compound  system  method  remark  molecular adsorption energy (negative if bound) [eV]
a-Si<sub>3</sub>N<sub>4</sub> with 4.3 NH<sub>2</sub>/nm² and 4.3 NH/nm²  MoO2Cl2 adsorbed on a full inhibitor layer of acetylacetone (enol) (bound by Hacac + NH2* → C5H7O2* + NH3; 3.4 per nm²), less one molecule per cell,, lateral cell area: 1.16 nm²  r2SCAN+rVV10  not checked against measurements; one patch of a glass that a learned potential made; the slab has a lower form  -1.02
amorphous SiO2 with 4.1 OH per nm², carrying the product of O-H* + MoCp2H2 → O-MoH(C5H5)2* + H2  H2 adsorbed, lateral cell area: 1.45 nm²  HSE06-D3(BJ)//r2SCAN+rVV10  not checked against measurements; one patch of a glass that a learned potential made; the precursor's own reaction is doubtful; the slab has a lower form  -0.17
bare Cu(111)  HfCl4 adsorbed on a full inhibitor layer of pyrrole (bound by pyrrole → C4H4N* + ½ H2; 4.0 per nm²), less one molecule per cell,, 1.48 nm² cell  r2SCAN+rVV10  not checked against measurements; the inhibitors move aside, over an unknown barrier  -2.13
OH-terminated a-WO<sub>3</sub> (4.1 OH/nm²) as a model for tungsten native oxide  bis(ethylcyclopentadienyl)ruthenium adsorbed on a full inhibitor layer of acetic acid (bound by AcOH + OH* → C2H3O2* + H2O; 3.4 per nm²), lateral cell area: 1.46 nm²  r2SCAN+rVV10  not checked against measurements; may be too low, as electrons probably enter the slab's coarsely sampled conduction band; one patch of a glass that a learned potential made  -0.90
a-HfO<sub>2</sub> with a surface OH coverage of 6.7 per nm²  MoO2Cl2 adsorbed on a full inhibitor layer of butanethiol (bound by BuSH + OH* → C4H9S* + H2O; 3.3 per nm²), less one molecule per cell,, lateral cell area: 1.19 nm²  ωB97M-V//r2SCAN+rVV10  not checked against measurements; one patch of a glass that a learned potential made  -1.25
TiN (100), bare  hydridodimethylaluminium adsorbed, lateral cell area: 1.16 nm²  optB88-vdW//r2SCAN+rVV10  not checked against measurements  -2.31
clean ruthenium (0001) surface  bis(cyclopentadienyl)ruthenium adsorbed on a full inhibitor layer of (dimethylamino)trimethylsilane (bound by SiMe3(NMe2) → SiC5H14N* + ½ H2; 1.9 per nm²), lateral cell area: 1.57 nm²  optB88-vdW//r2SCAN+rVV10  not checked against measurements  -0.67
clean platinum (111) surface  HfCl4 adsorbed on a full inhibitor layer of ethanol (bound by EtOH → C2H5O* + ½ H2; 4.2 per nm²), lateral cell area: 1.67 nm²  r2SCAN+rVV10  not checked against measurements; the reference layer relaxed to a lower form  -1.66
amorphous Al2O3 with 7.2 OH per nm²  MoO2Cl2 adsorbed on a full inhibitor layer of butyltrihydroxysilane (bound by Si(nBu)(OH)3 + OH* → SiC4H11O3* + H2O; 3.6 per nm²), 1.11 nm² cell  r2SCAN+rVV10  not checked against measurements; includes a rearrangement of the surface; one patch of a glass that a learned potential made; the slab has a lower form  -0.84
clean tungsten (110) surface  MoF6 adsorbed on a full inhibitor layer of butanethiol (bound by BuSH → C4H9* + S* + ½ H2; 2.7 per nm²), lateral cell area: 1.48 nm²  rev-vdW-DF2//r2SCAN+rVV10  not checked against measurements; the inhibitors move aside, over an unknown barrier  -1.62
clean molybdenum (110) surface  bis(acetylacetonato)dioxomolybdenum adsorbed on a full inhibitor layer of butanethiol (bound by BuSH → C4H9S* + ½ H2; 5.9 per nm²), less one molecule per cell,, lateral cell area: 1.54 nm²  r2SCAN+rVV10  not checked against measurements  -0.86
hydroxylated m-ZrO<sub>2</sub>(-111) with 4.5 × 10¹⁴ bridging OH/cm²  tricarbonyl(trimethylenemethane)ruthenium adsorbed on a full inhibitor layer of trimethoxy(propyl)silane (bound by Si(nPr)(OMe)3 + H* → SiC5H13O2* + CH4O; 2.3 per nm²), lateral cell area: 1.33 nm²  rev-vdW-DF2//r2SCAN+rVV10  not checked against measurements; includes a rearrangement of the surface  -0.39
OH-covered wurtzite CoO(0001) (5.7 bridging OH/nm²) as a model for the native oxide on Co  MoO2Cl2 adsorbed on a full inhibitor layer of acetic acid (bound by AcOH + OH* → C2H3O2* + H2O; 5.7 per nm²), lateral cell area: 1.40 nm²  HSE06-D3(BJ)//r2SCAN+rVV10  not checked against measurements; its electronic state is in doubt  -0.29